Ir2HfSi (space group Cmcm)
functional: r²SCAN
incompressibility: 255 GPa

Sr3V2O8 (space group R-3m)
functional: r2SCAN+rVV10
incompressibility: 96 GPa

rhombohedral CaIn2N2 (space group R-3m)
functional: r²SCAN
incompressibility: 106 GPa

orthorhombic Sr3Ga4 (space group Immm)
functional: r²SCAN
incompressibility: 37 GPa

tetragonal BaCaZn (space group P4/nmm)
functional: r2SCAN+rVV10
incompressibility: 20 GPa

diopside (CaMgSi2O6) (space group C2/c)
functional: r²SCAN
incompressibility: 116 GPa
measured: bulk modulus 113 GPa (diopside)

orthorhombic Cr3AlB4 (space group Pmmm)
functional: r²SCAN
incompressibility: 223 GPa

monoclinic Cr2O3(PO4) (space group P21)
functional: r2SCAN+U
incompressibility: 51 GPa

LiSc2Pt2 (space group Immm)
functional: r²SCAN
incompressibility: 115 GPa

wurtzite HgTe (space group P63mc)
functional: r2SCAN+rVV10
incompressibility: 43 GPa
measured: HgTe (zincblende, F-43m): bulk modulus 42.3 GPa

orthorhombic LaSb3O9 (space group Cmcm)
functional: r2SCAN+D4
incompressibility: 153 GPa

tetragonal NdScSb (space group I4/mmm)
functional: r²SCAN
incompressibility: 70 GPa

monoclinic Ag2Mg2TeO6 (space group C2/m)
functional: r2SCAN+rVV10
incompressibility: 80 GPa

antifluorite Na2S
functional: r2SCAN+rVV10
incompressibility: 32 GPa
measured: bulk modulus 49.4 GPa (antifluorite)

orthorhombic Ba2CuS3 (space group Immm)
functional: r²SCAN
incompressibility: 50 GPa

Heusler Co2TiSi
functional: r²SCAN
incompressibility: 218 GPa

orthorhombic Nd2Pt3P (space group Fmmm)
functional: r²SCAN
incompressibility: 128 GPa

orthorhombic NaMnVO4 (space group Pnma)
functional: r2SCAN+U
incompressibility: 86 GPa

trigonal Ba3Fe3NbSi2O14 (space group P321)
functional: r2SCAN+U
incompressibility: 91 GPa

tetragonal Lu2Si2O7 (space group P43212)
functional: r²SCAN
incompressibility: 171 GPa

SrZr4Te8 (space group C2/m)
functional: r2SCAN+rVV10
incompressibility: 29 GPa

orthorhombic Tb3Co2Zn3 (space group Cmcm)
functional: r²SCAN
incompressibility: 73 GPa

BaCu4S4 (space group I4/m)
functional: r2SCAN+rVV10
incompressibility: 81 GPa

trigonal Sr2Ga3Sn (space group P3m1)
functional: r²SCAN
incompressibility: 45 GPa